Calculated properties

ordered In₁.₅Ga₀.₅O₃ (Ia3̄, No. 206) | DFT-HSE06 (remark: or more) | HSE06 minimum direct CB1–CB2 splitting near the CBM: 3 eV
Mg2ZnO3 (I4/mmm) | DFT-HSE06 (remark: or more) | HSE06 minimum direct CB1–CB2 splitting near the CBM: 3 eV
Mg₂CdO₃ (P3̄m1, No. 164) | DFT-HSE06 (remark: or more) | HSE06 minimum direct CB1–CB2 splitting near the CBM: 3 eV
Zn4Be6Ge3Si7N20 (Pm), carriers: electrons | DFT-HSE06 | HSE06 minimum direct CB1–CB2 splitting near the CBM: 0.13 eV | minimum direct CB1–CB2 splitting near the CBM (HSE06, up to 5 eV): 0.13 eV
AgGaO2 (Pna21) | DFT-HSE06 (remark: or more) | HSE06 minimum direct CB1–CB2 splitting near the CBM: 3 eV